Relaxed structures from a DFT study of these cases:
- C on O's site with added H near the interface of amorphous Al2O3 on amorphous InGaZnO4
- C on O's site near the interface of amorphous Al2O3 on amorphous InGaZnO4

They can include metastable forms and reference structures, such as a clean host or a free molecule. Learned potentials proposed many of the starting structures, and made any amorphous part.

A periodic cell (Al52CGa20HIn20O157Zn20, charge -1), relaxed in r2SCAN:
271
Lattice="11 0 0 0 11 0 0 0 25.6374" pbc="T T T"
O 7.599 9.482 0.244
Ga 8.311 3.739 0.324
O 0.297 9.922 0.265
In 2.585 3.95 0.5
Zn 6.935 0.243 0.685
Zn 3.577 0.536 0.692
O 5.736 7.19 0.68
Ga 5.714 5.3 1.079
O 8.988 5.318 1.09
In 3.599 7.513 1.091
O 1.41 7.717 1.138
In 9.433 9.093 1.086
O 5.873 3.221 1.189
In 10.964 6.142 1.158
O 3.86 5.383 1.326
O 3.101 2.205 1.637
O 9.088 2.651 1.623
O 3.371 9.804 1.596
Zn 10.991 2.89 1.66
O 0.416 0.97 1.769
Zn 1.498 9.639 1.853
O 0.937 4.474 2.173
O 5.82 0.285 2.334
O 9.678 7.519 2.54
O 8.831 10.568 2.536
Ga 5.826 2.103 2.587
O 6.418 5.543 2.864
Zn 8.471 5.788 2.953
Ga 10.406 0.293 3.141
O 4.332 7.696 3.089
Ga 2.862 2.017 3.431
Zn 8.88 2.833 3.534
O 0.435 9.708 3.501
In 4.323 9.877 3.486
O 1.119 6.71 3.71
O 7.175 2.065 3.851
O 4.612 2.67 3.896
Zn 4.992 4.689 3.957
Ga 1.341 4.86 3.969
Ga 10.785 7.949 3.968
O 2.94 0.352 4.145
O 9.37 4.53 4.24
In 7.46 10.93 4.23
O 1.618 2.98 4.326
Zn 2.947 7.093 4.321
In 6.09 7.33 4.263
O 6.096 9.394 4.431
O 10.094 1.437 4.539
O 3.206 5.143 4.564
O 7.956 6.881 5.022
Zn 1.644 10.17 5.022
O 3.009 8.835 5.128
Ga 5.718 2.415 5.519
O 6.174 4.228 5.51
Zn 0.12 2.871 5.635
O 8.804 10.099 5.628
O 10.677 8.086 5.758
O 0.829 4.872 5.881
O 6.595 0.902 5.999
In 8.327 4.963 5.963
O 5.001 6.809 6.012
In 2.763 4.037 6.386
O 4.134 2.353 6.594
In 8.708 8.225 6.649
In 9.822 0.504 6.738
Zn 0.299 6.504 6.74
O 0.882 10.72 6.713
In 3.926 8.286 6.948
O 9.706 2.628 7.048
Zn 2.742 0.898 7.078
O 1.487 2.501 7.15
Zn 5.656 5.363 7.215
O 4.155 10.385 7.316
O 9.419 6.24 7.383
O 1.782 7.63 7.578
In 6.388 10.808 7.725
O 7.425 4.378 7.756
O 6.991 8.778 7.756
Ga 0.823 9.23 7.832
O 3.982 4.538 8.04
O 8.421 0.399 8.344
O 10.111 8.907 8.443
In 8.035 2.541 8.554
Ga 4.367 2.691 8.559
O 6.02 1.874 8.669
In 0.176 3.065 8.74
Zn 8.469 5.508 8.999
O 5.901 6.153 9.016
O 3.292 1.144 9.082
O 4.177 8.311 9.061
Ga 3.855 10.196 9.228
O 10.919 1.043 9.282
O 1.916 9.731 9.317
Zn 2.164 7.618 9.58
In 6.295 8.13 9.643
O 9.401 3.835 9.666
O 5.675 10.374 9.809
O 1.567 3.963 9.946
Zn 1.597 0.527 10.008
Ga 4.553 5.348 9.976
Ga 9.918 7.934 10.036
O 8.26 7.074 10.173
O 4.419 3.467 10.344
In 9.39 0.186 10.379
O 0.399 6.939 10.363
Zn 6.022 1.255 10.571
O 7.935 1.681 10.634
O 3.12 6.396 10.688
Ga 2.744 3.073 11.12
O 9.725 9.346 11.245
O 2.119 1.426 11.595
In 1.062 5.359 11.609
O 5.448 5.999 11.637
In 9.113 2.985 11.749
O 3.371 9.341 11.777
Zn 7.491 6.333 11.937
Ga 4.209 7.503 11.884
O 5.895 8.488 11.979
O 5.212 1.156 12.265
O 10.953 3.612 12.307
O 10.113 0.966 12.36
Zn 5.009 10.282 12.425
O 2.684 4.272 12.495
O 8.111 4.639 12.482
Ga 0.878 1.221 12.917
Zn 4.454 4.787 12.872
Ga 9.79 8.938 13.06
O 8.303 7.777 13.184
Ga 2.285 9.056 13.286
O 0.519 8.258 13.419
O 3.298 7.329 13.459
O 0.392 5.625 13.637
Ga 5.937 2.092 13.654
O 7.85 2.173 13.671
Ga 6.692 8.422 13.795
O 1.52 10.729 13.81
Al 0.047 3.964 14.115
C 5.694 3.962 14.057
Al 7.77 4.085 14.128
O 6.282 10.175 14.089
O 0.751 2.312 14.364
O 9.519 10.03 14.518
H 4.84 3.701 14.687
Al 0.551 6.972 14.679
In 9.332 1.155 14.807
O 9.418 3.695 14.899
O 7.575 5.601 15.11
O 3.059 9.204 15.085
O 5.732 7.54 15.184
Al 3.62 7.469 15.315
O 5.372 1.44 15.399
Al 5.78 5.461 15.488
O 4.055 5.736 15.521
Al 1.89 10.44 15.562
O 1.915 6.774 15.715
O 10.143 7.3 15.673
Al 6.228 10.926 15.683
O 3.056 3.349 15.852
O 0.685 4.232 15.976
Al 9.773 9.053 16.009
Al 1.396 2.488 16.09
Al 2.475 5.042 16.078
O 7.871 0.353 16.239
Al 8.576 6.566 16.218
O 2.219 0.956 16.304
O 8.122 8.369 16.333
Al 4.613 2.734 16.448
O 0.426 9.713 16.363
O 10.526 1.872 16.586
Al 9.796 3.574 16.727
O 5.723 4.114 16.84
O 5.524 9.747 16.784
Al 6.442 8.163 16.915
O 8.064 2.871 17.285
O 9.014 5.165 17.261
O 3.973 7.694 17.319
O 6.842 6.4 17.398
Al 7.266 4.435 17.624
Al 7.9 1.201 17.797
O 2.728 10.172 17.76
O 4.283 1.9 17.949
O 2.473 5.216 17.858
Al 4.195 9.336 17.862
O 1.555 2.58 18.068
Al 0.977 9.595 18.072
Al 2.624 1.037 18.156
Al 2.74 6.88 18.326
O 10.359 3.535 18.538
Al 10.887 1.794 18.635
O 1.374 7.955 18.554
O 10.204 9.119 18.61
O 6.487 0.551 18.657
Al 1.171 4.298 18.7
O 6.709 8.51 18.719
O 0.858 0.212 18.85
O 9.305 0.851 18.806
O 0.153 5.755 19.005
Al 9.47 5.064 19.235
Al 7.235 6.829 19.175
Al 10.718 7.464 19.308
O 7.492 4.756 19.369
O 8.97 6.865 19.37
Al 5.114 1.525 19.491
O 4.555 9.371 19.66
Al 9.488 10.329 19.68
Al 6.386 9.986 19.786
O 3.323 0.909 19.93
O 3.469 6.745 19.946
O 1.933 4.22 20.373
O 5.967 6.408 20.365
O 0.462 1.931 20.462
O 5.99 2.816 20.47
O 7.994 10.165 20.519
Al 0.982 0.217 20.732
Al 4.852 7.779 20.739
Al 6.186 4.642 20.786
O 5.578 0.368 20.897
O 2.069 9.768 20.883
O 9.772 4.717 20.972
O 0.109 7.516 21.045
Al 3.757 10.486 20.961
Al 2.972 5.484 21.068
O 10.44 10.41 21.119
Al 1.325 2.992 21.501
O 6.201 8.784 21.494
O 4.404 4.597 21.661
Al 6.607 1.671 21.824
Al 0.061 5.797 21.813
Al 1.675 8.183 21.794
O 3.623 8.231 22.024
Al 7.602 9.616 22.146
O 1.832 6.282 22.157
O 8.275 2.342 22.262
O 7.204 4.861 22.32
Al 8.882 4.189 22.408
O 2.72 2.463 22.533
O 1.016 0.491 22.557
O 0.454 3.973 22.65
O 3.88 10.928 22.779
Al 4.167 3.386 22.931
Al 10.623 10.257 22.893
O 7.009 0.109 23.023
O 9.071 9.085 23.01
O 5.629 2.406 23.142
O 9.814 5.946 23.119
Al 2.489 0.86 23.33
O 0.785 8.877 23.303
Al 4.168 7.914 23.648
Al 6.599 5.762 23.725
O 5.045 6.443 23.654
Al 5.369 10.829 23.747
Al 9.3 7.471 23.779
Al 8.71 1.714 23.88
O 10.011 0.534 24.212
O 9.325 3.537 24.217
O 7.603 7.166 24.212
Al 0.112 3.94 24.34
O 5.383 9.128 24.272
O 4.083 3.49 24.701
O 2.851 8.056 24.781
O 2.163 0.54 24.991
Al 5.73 2.649 25.033
Al 1.065 8.406 25.031
O 6.711 4.604 25.108
O 5.209 0.815 25.23
O 7.516 1.95 25.192
O 1.017 5.155 25.213
O 10.283 7.677 25.249
Al 6.582 8.223 25.218
O 0.594 2.584 25.365
Al 0.457 0.752 25.529

A periodic cell (Al52CGa20HIn20O157Zn20, charge +1), relaxed in r2SCAN:
271
Lattice="11 0 0 0 11 0 0 0 25.6374" pbc="T T T"
O 7.584 9.493 0.233
Ga 8.291 3.774 0.326
O 0.29 9.936 0.265
In 2.576 3.961 0.486
Zn 6.969 0.273 0.664
Zn 3.569 0.535 0.68
O 5.703 7.195 0.651
Ga 5.698 5.313 1.078
O 8.964 5.344 1.121
In 3.577 7.511 1.08
In 9.421 9.097 1.058
O 5.88 3.249 1.172
In 10.946 6.163 1.188
O 1.396 7.731 1.151
O 3.844 5.389 1.319
O 3.117 2.214 1.618
O 9.09 2.666 1.599
Zn 10.987 2.913 1.646
O 3.358 9.809 1.586
O 0.442 0.998 1.759
Zn 1.484 9.645 1.858
O 0.928 4.488 2.184
O 5.84 0.283 2.334
O 8.815 10.627 2.438
Ga 5.796 2.115 2.548
O 9.65 7.566 2.559
O 6.391 5.56 2.868
Zn 8.454 5.832 2.982
Ga 10.388 0.311 3.077
O 4.285 7.694 3.089
Ga 2.85 2.016 3.402
Zn 8.837 2.884 3.488
O 0.411 9.74 3.512
In 4.295 9.871 3.471
O 1.036 6.726 3.739
O 7.154 2.087 3.81
O 4.596 2.683 3.864
Zn 4.982 4.686 3.962
Ga 1.337 4.878 3.962
Ga 10.735 8.007 4.002
O 2.929 0.353 4.124
In 7.39 10.891 4.079
O 1.655 3 4.341
O 9.357 4.53 4.272
Zn 2.862 7.13 4.272
In 6.024 7.304 4.283
O 6.044 9.361 4.431
O 10.099 1.462 4.478
O 3.201 5.197 4.544
O 7.934 6.872 4.971
Zn 1.637 10.216 5.027
O 2.969 8.837 5.146
Ga 5.749 2.385 5.437
O 8.783 10.005 5.419
O 6.175 4.202 5.514
Zn 0.091 2.932 5.594
O 10.678 8.116 5.82
O 6.554 0.812 5.862
O 0.829 4.849 5.879
In 8.232 4.966 5.948
O 5.083 6.838 6.139
In 2.78 3.976 6.302
In 9.779 0.485 6.439
O 4.163 2.266 6.535
In 8.653 8.203 6.571
Zn 0.264 6.461 6.715
O 0.809 10.694 6.717
O 9.734 2.566 7.016
In 3.846 8.257 6.953
Zn 2.741 0.903 7.104
O 1.496 2.426 7.094
O 4.07 10.395 7.349
Zn 5.631 5.419 7.4
O 9.38 6.263 7.358
O 1.752 7.581 7.595
In 6.324 10.764 7.598
O 7.403 4.408 7.803
O 7.01 8.759 7.761
Ga 0.785 9.179 7.795
O 3.976 4.502 7.902
O 8.412 0.342 8.063
Ga 4.541 2.757 8.386
O 6.122 1.787 8.503
In 8.101 2.516 8.455
O 10.116 8.973 8.603
In 0.255 2.938 8.713
Zn 8.534 5.498 9.003
O 4.147 8.283 9.082
Ga 3.841 10.203 9.239
O 3.353 1.228 9.25
O 5.904 6.077 9.31
O 1.931 9.683 9.278
O 10.847 1.069 9.56
O 9.479 3.794 9.582
Zn 2.272 7.481 9.563
In 6.283 8.114 9.626
O 5.688 10.339 9.748
O 1.767 3.703 9.887
In 9.256 10.831 9.899
Ga 10.053 7.83 10.119
Zn 1.401 0.221 10.198
O 4.749 3.342 10.19
O 8.353 7.053 10.205
O 0.531 6.802 10.348
Zn 6.11 1.269 10.455
O 8.068 1.503 10.525
Ga 4.786 5.169 10.476
Ga 3.012 2.515 10.758
O 3.227 6.293 10.835
O 9.838 9.354 11.261
In 1.37 5.104 11.465
In 9.239 2.899 11.577
O 2.01 1.193 11.659
Zn 7.543 6.317 11.925
Ga 4.222 7.528 11.948
O 5.879 8.498 11.926
O 3.321 9.287 11.865
O 5.148 1.135 12.062
O 3.132 3.759 12.122
O 5.533 5.935 12.053
O 0.012 3.659 12.233
Zn 5.022 10.298 12.327
O 8.186 4.567 12.35
O 9.974 1.245 12.877
Ga 0.853 1.323 13.064
Ga 9.784 8.934 13.06
O 8.277 7.772 13.186
C 3.901 3.555 13.337
Ga 2.196 9.251 13.317
O 0.568 8.254 13.354
Ga 5.429 2.29 13.498
O 0.919 5.53 13.572
O 3.502 7.216 13.596
Zn 4.247 5.39 13.655
Ga 6.665 8.463 13.757
O 7.292 2.496 13.89
Al 0.168 4.003 14.024
Al 7.951 4.121 14.017
O 6.202 10.207 14.03
O 1.39 10.796 13.974
H 3.236 3.117 14.066
O 1.143 2.579 14.327
Al 0.695 6.929 14.549
O 9.485 9.969 14.527
In 9.146 1.149 14.801
O 9.524 3.796 14.77
O 7.381 5.533 14.975
O 3.044 9.256 15.041
O 5.168 1.54 15.321
O 5.799 7.661 15.269
O 10.174 7.186 15.409
Al 3.623 7.58 15.431
Al 6.076 0.043 15.58
O 4.135 5.81 15.662
O 1.944 6.827 15.744
Al 1.905 10.466 15.707
Al 9.867 8.949 15.925
O 3.036 3.471 16.049
Al 5.84 5.791 15.965
Al 8.617 6.496 15.994
Al 1.398 2.556 16.125
O 0.643 4.314 16.097
O 7.735 0.36 16.173
Al 2.425 5.12 16.198
O 2.228 1.03 16.349
O 10.536 1.909 16.409
O 8.258 8.262 16.356
O 0.436 9.642 16.411
Al 4.569 2.777 16.488
Al 9.868 3.605 16.665
O 5.802 4.099 16.724
O 5.51 9.836 16.767
Al 6.575 8.346 16.923
O 8.909 5.144 17.108
O 8.118 2.778 17.206
O 3.925 7.763 17.342
O 6.702 6.477 17.379
Al 7.329 4.266 17.615
O 2.7 10.18 17.696
Al 7.883 1.14 17.773
Al 4.205 9.399 17.882
O 4.288 1.942 17.991
O 2.474 5.295 17.952
O 1.502 2.615 18.113
Al 0.945 9.595 18.141
Al 2.603 1.077 18.194
Al 2.745 6.949 18.418
O 10.284 3.538 18.516
O 1.361 7.969 18.628
O 6.482 0.554 18.674
O 9.319 0.82 18.747
Al 10.868 1.825 18.709
Al 1.134 4.346 18.71
O 6.779 8.585 18.704
O 10.201 9.115 18.683
O 0.866 0.243 18.861
O 0.075 5.767 18.926
Al 7.211 6.857 19.139
O 7.49 4.72 19.314
Al 9.436 5.058 19.281
Al 10.68 7.459 19.341
O 8.929 6.844 19.371
Al 5.109 1.522 19.526
O 4.564 9.376 19.658
Al 9.474 10.34 19.711
Al 6.388 10.009 19.832
O 3.317 0.885 19.936
O 3.481 6.779 20.01
O 5.968 6.41 20.323
O 1.866 4.283 20.398
O 0.431 1.955 20.491
O 5.999 2.818 20.473
O 7.988 10.239 20.561
Al 0.976 0.235 20.756
Al 6.17 4.642 20.783
Al 4.869 7.782 20.782
O 5.568 0.371 20.918
O 2.036 9.769 20.867
O 9.782 4.711 20.992
Al 3.737 10.452 20.998
Al 2.962 5.502 21.104
O 0.098 7.478 21.066
O 10.434 10.436 21.138
Al 1.303 3.022 21.522
O 6.234 8.785 21.47
O 4.397 4.592 21.636
Al 6.615 1.674 21.84
Al 1.655 8.2 21.808
Al 0.076 5.79 21.871
O 3.635 8.337 22.022
O 1.855 6.324 22.205
Al 7.604 9.637 22.176
O 8.275 2.361 22.273
O 7.192 4.883 22.301
Al 8.866 4.212 22.427
O 2.711 2.485 22.518
O 1.016 0.511 22.564
O 0.47 4.018 22.681
O 3.871 10.959 22.791
Al 4.164 3.394 22.923
Al 10.617 10.278 22.913
O 6.997 0.122 23.04
O 9.073 9.1 23.024
O 5.625 2.419 23.14
O 9.791 5.947 23.135
Al 2.486 0.891 23.337
O 0.775 8.896 23.306
O 5.029 6.479 23.56
Al 4.15 7.949 23.647
Al 6.578 5.789 23.707
Al 9.284 7.48 23.785
Al 5.357 10.856 23.762
Al 8.718 1.742 23.893
O 10.012 0.557 24.221
O 9.32 3.559 24.227
O 7.581 7.188 24.201
O 5.368 9.15 24.27
Al 0.099 3.972 24.364
O 4.076 3.511 24.688
O 2.833 8.06 24.777
O 2.158 0.555 24.99
Al 5.724 2.671 25.024
Al 1.053 8.415 25.035
O 6.697 4.633 25.09
O 5.207 0.84 25.243
O 7.51 1.972 25.19
O 0.998 5.186 25.238
O 10.274 7.682 25.25
Al 6.564 8.242 25.215
O 0.604 2.607 25.36
Al 0.46 0.769 25.527

A periodic cell (Al52CGa20HIn20O157Zn20, charge +1), relaxed in r2SCAN:
271
Lattice="11 0 0 0 11 0 0 0 25.6374" pbc="T T T"
O 7.581 9.492 0.24
Ga 8.293 3.782 0.332
O 0.288 9.933 0.261
In 2.575 3.966 0.495
Zn 6.948 0.27 0.659
Zn 3.555 0.552 0.68
O 5.703 7.196 0.663
Ga 5.695 5.314 1.094
O 8.961 5.358 1.122
In 3.575 7.516 1.086
In 9.419 9.098 1.077
O 5.869 3.245 1.185
In 10.947 6.16 1.191
O 1.392 7.729 1.15
O 3.841 5.394 1.324
O 3.096 2.222 1.629
O 9.09 2.68 1.607
Zn 10.992 2.909 1.644
O 3.367 9.811 1.575
O 0.433 0.992 1.755
Zn 1.491 9.65 1.852
O 0.932 4.484 2.201
O 5.854 0.298 2.34
O 8.837 10.613 2.475
Ga 5.841 2.127 2.58
O 9.67 7.565 2.579
O 6.396 5.559 2.885
Zn 8.462 5.836 2.991
Ga 10.409 0.309 3.104
O 4.291 7.701 3.1
Ga 2.868 2.029 3.42
Zn 8.878 2.879 3.512
O 0.445 9.742 3.524
In 4.327 9.879 3.456
O 7.191 2.089 3.841
O 1.065 6.729 3.763
O 4.617 2.685 3.888
Zn 5 4.687 3.989
Ga 1.359 4.877 3.979
Ga 10.767 8.013 4.014
O 2.957 0.353 4.103
In 7.415 10.907 4.118
O 9.361 4.549 4.274
Zn 2.885 7.143 4.312
In 6.032 7.308 4.304
O 1.684 3.001 4.39
O 6.076 9.362 4.414
O 10.139 1.473 4.499
O 3.221 5.203 4.572
O 7.94 6.879 5.003
Zn 1.68 10.234 5.031
O 3.007 8.852 5.18
Ga 5.714 2.389 5.498
O 8.811 10.046 5.467
O 6.17 4.201 5.561
Zn 0.121 2.947 5.662
O 10.704 8.142 5.84
O 6.51 0.81 5.881
O 0.848 4.86 5.891
In 8.261 4.964 5.968
O 5.09 6.84 6.165
In 2.803 4.008 6.347
In 9.81 0.524 6.497
O 4.134 2.28 6.598
In 8.665 8.227 6.587
Zn 0.269 6.465 6.717
O 0.856 10.72 6.724
O 9.719 2.606 7.018
In 3.885 8.281 6.991
Zn 2.724 0.912 7.187
O 1.507 2.497 7.209
Zn 5.652 5.393 7.397
O 9.398 6.283 7.37
O 4.091 10.404 7.417
O 1.775 7.555 7.589
In 6.311 10.808 7.649
O 7.437 4.427 7.829
O 7.008 8.792 7.761
Ga 0.794 9.16 7.757
O 3.987 4.515 7.981
O 8.393 0.364 8.093
In 8.12 2.538 8.476
Ga 4.467 2.742 8.505
O 6.103 1.839 8.559
O 10.133 8.975 8.602
In 0.334 3.002 8.86
Zn 8.567 5.522 9.02
O 4.176 8.278 9.136
O 1.937 9.646 9.24
O 3.356 1.22 9.329
O 5.965 6.102 9.312
Ga 3.848 10.195 9.316
O 10.825 1.062 9.425
Zn 2.259 7.434 9.539
O 9.52 3.823 9.633
In 6.33 8.141 9.627
O 5.713 10.352 9.815
In 9.25 10.863 9.928
Zn 1.4 0.241 10.053
O 1.846 3.702 10.127
Ga 10.071 7.862 10.138
O 8.368 7.084 10.217
O 4.707 3.384 10.297
Ga 4.804 5.21 10.405
O 0.526 6.793 10.372
Zn 6.107 1.306 10.505
O 8.059 1.546 10.529
O 3.25 6.283 10.822
Ga 3.08 2.488 11.082
O 9.828 9.381 11.274
O 1.882 1.09 11.602
In 9.198 2.907 11.629
In 1.24 5.123 11.594
Ga 4.168 7.605 11.843
O 3.327 9.365 11.785
Zn 7.585 6.343 11.942
O 5.876 8.424 11.911
O 5.074 1.161 12.074
O 5.544 5.798 12.09
O 0.074 3.413 12.289
Zn 5.039 10.311 12.317
O 8.396 4.684 12.402
O 9.828 1.126 12.855
C 3.374 3.13 12.943
Ga 0.721 1.291 12.966
Ga 9.783 8.992 13.089
O 2.678 4.385 13.154
O 8.283 7.816 13.199
Ga 2.206 9.214 13.277
O 0.536 8.263 13.355
Ga 5.227 2.422 13.46
Zn 4.241 5.41 13.461
O 0.291 5.581 13.51
O 3.418 7.344 13.481
H 2.91 2.399 13.613
O 7.001 2.76 13.712
Ga 6.652 8.45 13.746
O 1.365 10.77 13.907
Al 7.925 4.176 14.005
O 6.192 10.195 13.992
Al 0.085 3.922 14.082
O 0.881 2.375 14.416
Al 0.555 6.925 14.535
O 9.507 9.957 14.611
O 9.405 3.562 14.815
In 9.327 1.095 14.89
O 7.408 5.589 14.967
O 3.035 9.263 15.035
O 5.752 7.654 15.239
O 5.118 1.539 15.261
Al 3.602 7.565 15.321
O 4.15 5.731 15.403
Al 6.064 0.065 15.524
O 1.941 6.741 15.564
O 10.17 7.223 15.573
Al 1.876 10.476 15.62
O 3.019 3.424 15.894
Al 5.829 5.796 15.892
O 0.604 4.271 15.987
Al 9.861 8.963 16.042
O 7.715 0.436 16.125
Al 1.387 2.512 16.13
Al 2.4 5.063 16.052
Al 8.583 6.533 16.061
O 2.237 0.997 16.341
Al 4.545 2.769 16.434
O 8.205 8.305 16.36
O 0.46 9.673 16.403
O 10.531 1.862 16.581
Al 9.795 3.557 16.699
O 5.766 4.117 16.68
O 5.5 9.843 16.726
Al 6.533 8.348 16.9
O 8.889 5.124 17.104
O 8.075 2.788 17.273
O 6.696 6.462 17.335
O 3.907 7.714 17.255
Al 7.276 4.287 17.609
O 2.724 10.178 17.741
Al 7.849 1.132 17.771
O 2.451 5.27 17.82
Al 4.203 9.359 17.842
O 4.288 1.969 17.961
O 1.524 2.62 18.075
Al 0.987 9.604 18.118
Al 2.616 1.063 18.178
Al 2.73 6.908 18.354
O 10.292 3.543 18.512
Al 10.849 1.802 18.639
O 1.359 7.953 18.563
O 10.192 9.111 18.601
O 6.452 0.528 18.654
O 9.285 0.797 18.741
Al 1.142 4.332 18.682
O 6.721 8.555 18.684
O 0.857 0.24 18.843
O 0.089 5.761 18.908
Al 7.191 6.833 19.125
O 7.458 4.756 19.302
Al 9.435 5.06 19.25
O 8.924 6.85 19.3
Al 10.684 7.456 19.29
Al 5.103 1.529 19.502
O 4.542 9.359 19.638
Al 9.462 10.312 19.68
Al 6.362 9.992 19.818
O 3.321 0.907 19.914
O 3.463 6.748 19.949
O 5.947 6.411 20.322
O 1.878 4.268 20.36
O 0.422 1.954 20.452
O 5.995 2.82 20.46
O 7.976 10.184 20.529
Al 0.954 0.236 20.734
Al 6.149 4.646 20.79
Al 4.839 7.78 20.755
O 2.034 9.777 20.849
O 5.557 0.37 20.897
O 9.753 4.734 20.969
O 0.086 7.495 21.02
Al 3.731 10.474 20.965
Al 2.947 5.499 21.081
O 10.423 10.413 21.109
Al 1.29 3.019 21.494
O 6.197 8.786 21.462
O 4.38 4.594 21.634
Al 6.601 1.674 21.837
Al 0.048 5.806 21.841
Al 1.642 8.202 21.79
O 3.605 8.282 22.009
O 1.822 6.314 22.167
Al 7.582 9.626 22.159
O 8.265 2.362 22.271
O 7.18 4.884 22.302
Al 8.859 4.216 22.418
O 0.996 0.509 22.542
O 2.693 2.485 22.509
O 0.441 4.011 22.652
O 3.855 10.948 22.77
Al 4.147 3.395 22.924
Al 10.599 10.273 22.895
O 6.974 0.115 23.017
O 9.055 9.098 23.011
O 5.611 2.422 23.133
O 9.78 5.962 23.117
Al 2.467 0.884 23.319
O 0.759 8.889 23.292
O 5.016 6.461 23.583
Al 4.138 7.932 23.64
Al 6.57 5.783 23.717
Al 9.272 7.486 23.788
Al 5.338 10.846 23.752
Al 8.716 1.752 23.893
O 10.002 0.553 24.209
O 9.313 3.568 24.222
O 7.571 7.187 24.203
Al 0.099 3.963 24.348
O 5.357 9.14 24.261
O 4.066 3.505 24.691
O 2.822 8.056 24.772
O 2.15 0.554 24.976
Al 5.718 2.669 25.028
Al 1.044 8.414 25.03
O 6.694 4.628 25.1
O 5.196 0.835 25.232
O 7.503 1.971 25.188
O 0.992 5.175 25.235
Al 6.557 8.243 25.22
O 10.265 7.684 25.251
O 0.59 2.599 25.352
Al 0.451 0.764 25.523
